First-principles data

Calculations on SrCoGe in P2₁2₁2₁ with DFT-PBE yield a formation energy of -0.28 eV per atom. Calculations on BaCdMn₂O₆ in P6̄m2 with DFT-r2SCAN (remark: doubtful: it includes the strain energy of another functional's geometry) yield a formation energy of -1.99 eV per atom. With DFT (LDA), we obtain for In₃Al₃PSb₅ in P3m1 a formation energy of -0.10 eV per atom. Calculations on MgGa₅ in P6̄m2 with DFT-PBEsol yield a formation energy of 0.00 eV per atom.